Calculated properties

| Compound | Symmetry | Theory | Result |
|---|---|---|---|
| corundum-type Mg<sub>4</sub>Nb<sub>2</sub>O<sub>9</sub> | - | hybrid DFT (HSE06) | calculated energy gap 5.38 eV |
| KBaTa<sub>2</sub>O<sub>6</sub> | Fm-3m, cubic | DFT (r2SCAN) | calculated energy gap 0.00 eV |
| K<sub>2</sub>OsTaO<sub>6</sub> | P4/mmm, tetragonal | DFT (r2SCAN) | average volume per atom 12.2 A^3/atom |
| Rb<sub>3</sub>GdF<sub>6</sub> | P2<sub>1</sub>/c, monoclinic | DFT (r2SCAN) | average volume per atom 21.2 A^3/atom |
| Tl3NbSe4 | I-43m | r²SCAN+rVV10 | volumetric mass density 6.99 g/cm3; formation energy ΔE<sub>cp</sub> relative to the most competing phases -44 meV atom⁻¹; energy of cohesion 3.76 eV atom⁻¹ |
| SrBiFe<sub>2</sub>O<sub>6</sub> | R-3, rhombohedral | DFT (r2SCAN) | volumetric mass density 7.20 g/cm3; formation energy ΔE<sub>cp</sub> relative to the most competing phases 30 meV atom⁻¹; energy of cohesion 4.90 eV atom⁻¹ |
| LiHB2O4 | P21 | DFT (r2SCAN) | volumetric mass density 2.75 g/cm3; formation energy ΔE<sub>cp</sub> relative to the most competing phases 46 meV atom⁻¹; energy of cohesion 5.69 eV atom⁻¹ |
| Tl<sub>3</sub>Cu<sub>3</sub>Nb<sub>2</sub>S<sub>8</sub> | C2, monoclinic | r²SCAN+rVV10 | average volume per atom 23.7 A^3/atom |
| NaCu<sub>2</sub>O<sub>2</sub> | Pnma, orthorhombic | DFT (r2SCAN) | O p-orbital contribution to the top of the valence band 41 %; Cu-d weight at the VB edge 52 % |
| SrCa<sub>2</sub>SbN | P4/mmm, tetragonal | DFT (r2SCAN) | enthalpy of formation -1.22 eV atom⁻¹ |
| CaLaCo<sub>4</sub>Zn<sub>6</sub> | Cmmm, orthorhombic | DFT (r2SCAN) | total magnetic moment per atom 0.00 μ_B/atom |
| SrCdSe<sub>2</sub> | R-3m, rhombohedral | r²SCANh | average volume per atom 26.6 A^3/atom |
| Na<sub>2</sub>BiO<sub>3</sub> | C2, monoclinic | DFT (r2SCAN) | volumetric mass density 6.09 g/cm3; energy of cohesion 3.66 eV atom⁻¹ |
| CaReSiO<sub>5</sub> | C2/c, monoclinic | DFT (r2SCAN) | largest local moment 1.22 μ_B; saturation magnetization 0.00 T; FM stabilisation energy against the most favourable competing order -244.5 meV per magnetic atom |
| La<sub>2</sub>Bi<sub>4</sub>O<sub>6</sub>Te<sub>3</sub> | C2/m, monoclinic | r²SCAN+D4 | total magnetic moment per atom 0.00 μ_B/atom |
| CsGaSe<sub>2</sub>-mC16 | C2/c, monoclinic | HSEsol | average volume per atom 33.6 A^3/atom |